Computed values

Task: estimate the PBEsol result for a 2D sheet of ordered Zr0.5Ti0.5SSe (uniaxial strain of +1% parallel to the shortest primitive vector).
Answer: lattice parameter a 3.585 Å, b lattice parameter 6.137 Å, mean nearest-neighbour (NN) spacing 2.486 Å, distance between the outermost atomic planes 3.036 Å, shortest S–neighbor distance in the first coordination shell 2.422 Å and longest center-to-vertex distance in the S coordination polyhedron 2.512 Å

Q: What does r2SCAN give for AlBAs2 (space group I212121) (uniaxial strain ε = -3% along [001])?
A: The lattice parameter a is 5.298 Å, the b lattice parameter is 5.400 Å, the unit-cell parameter c is 19.84 Å, the D_calc is 4.392 g cm⁻³, the mean nearest-neighbour (NN) spacing is 2.192 Å and the shortest As–neighbor distance in the first coordination shell is 2.112 Å.

Task: estimate the LDA result for ordered Cd0.5Zn0.5S (space group P-4m2) (uniaxial strain ε = -1% along [110]).
Answer: lattice parameter a 3.879 Å, unit-cell parameter c 5.627 Å, D_calc 4.745 g cm⁻³, mean nearest-neighbour (NN) spacing 2.356 Å, shortest Cd–neighbor distance in the first coordination shell 2.485 Å and longest center-to-vertex distance in the Cd coordination polyhedron 2.485 Å

Task: estimate the PBE result for CrW4 (space group R-3m) ((11-20) biaxial strain, ε = -1%).
Answer: lattice parameter a 4.404 Å, unit-cell parameter c 13.40 Å, D_calc 17.27 g cm⁻³, mean nearest-neighbour (NN) spacing 2.671 Å, shortest Cr–neighbor distance in the first coordination shell 2.669 Å and longest center-to-vertex distance in the Cr coordination polyhedron 2.713 Å

Task: estimate the PBE result for Pt3CoSi8 (space group Cmmm).
Answer: lattice parameter a 8.063 Å, b lattice parameter 11.49 Å, unit-cell parameter c 3.989 Å, D_calc 7.810 g cm⁻³, mean nearest-neighbour (NN) spacing 2.397 Å and shortest Si–neighbor distance in the first coordination shell 2.333 Å

Q: What does PBEsol give for D023 Al3Zr ((001) biaxial strain, ε = -2%)?
A: The lattice parameter a is 3.905 Å, the unit-cell parameter c is 17.33 Å, the D_calc is 4.328 g cm⁻³, the mean nearest-neighbour (NN) spacing is 2.762 Å, the shortest Al–neighbor distance in the first coordination shell is 2.761 Å and the longest center-to-vertex distance in the Al coordination polyhedron is 2.990 Å.
Measurements on unstrained Al3Zr (D0_23 type, I4/mmm) find a = 4.013, c = 17.32 Å. Measurements on unstrained Al3Zr (I4/mmm) find a density of 4.098 g/cm³ (X-ray density).

Task: estimate the PBE+D3(BJ) result for W2Mo2S3Se5 (space group P3m1).
Answer: lattice parameter a 3.230 Å, unit-cell parameter c 24.99 Å, D_calc 7.727 g cm⁻³ and mean nearest-neighbour (NN) spacing 2.469 Å

Q: What does PBE give for Al4LuSrGe4 (space group P2/m)?
A: The lattice parameter a is 6.921 Å, the b lattice parameter is 4.264 Å, the unit-cell parameter c is 7.448 Å, the D_calc is 4.994 g cm⁻³, the mean nearest-neighbour (NN) spacing is 2.649 Å and the β angle of the conventional unit cell is 90.05 degrees.